TaVCN (space group #164) by HSE06 -> DOS within ~0.2 eV of E$_F$ 0.436 states/eV per atom, Voigt–Reuss–Hill shear modulus 217.3 GPa, Young's modulus E in the Hill approximation 532.7 GPa, elastic stiffness constant C$_{11}$ 561.0 GPa, elastic stiffness constant C$_{12}$ 110.4 GPa, elastic stiffness constant C$_{13}$ 229.9 GPa
Mg$_4$CuAg$_2$ (space group #166) by PBEsol -> DOS within ~0.2 eV of E$_F$ 0.312 states/eV per atom, Voigt–Reuss–Hill shear modulus 23.27 GPa, Young's modulus E in the Hill approximation 61.68 GPa, elastic stiffness constant C$_{11}$ 99.46 GPa, elastic stiffness constant C$_{12}$ 51.35 GPa, elastic stiffness constant C$_{13}$ 35.87 GPa
CdAlF$_6$ (space group #148) by HSE06 -> DOS within ~0.2 eV of E$_F$ 0.639 states/eV per atom
Ca$_2$PtAuP$_2$ (space group #187) by PBEsol -> DOS within ~0.2 eV of E$_F$ 0.272 states/eV per atom
Sc$_2$C (space group #58) by r²SCAN -> DOS within ~0.2 eV of E$_F$ 0.711 states/eV per atom, ΔE (vs. R-3m phase) 90.89 meV atom⁻¹
ScPt2Ag (space group I4/mmm), on the lattice of ScPt2Zn by PBEsol -> DOS within ~0.2 eV of E$_F$ 0.312 states/eV per atom, Fermi velocity averaged over the Fermi surface 6.333 10⁵ m/s, isotropically averaged Drude plasma energy 4.907 eV, intraband plasma energy for polarisation parallel to the basal plane 4.590 eV, c-axis Drude plasma frequency 5.487 eV, orientationally averaged ρλ figure of merit 14.59 10⁻¹⁶ Ω m²
SrAuSb (space group #187) by HISS -> DOS within ~0.2 eV of E$_F$ 0.119 states/eV per atom
L12 VRh$_3$, -0.75% uniaxial strain parallel to [111] by HSE12 -> DOS within ~0.2 eV of E$_F$ 0.337 states/eV per atom, Fermi velocity averaged over the Fermi surface 7.032 10⁵ m/s, elastic strain energy 1.302 meV atom⁻¹, uniaxial stress (tension positive) -4.252 GPa